1. Rh(acac)(CO) adsorbed on the Rh(211) surface, acac: acetylacetonate: rev-vdW-DF2 internal Rh-C bond length of the adsorbate 1.97 Å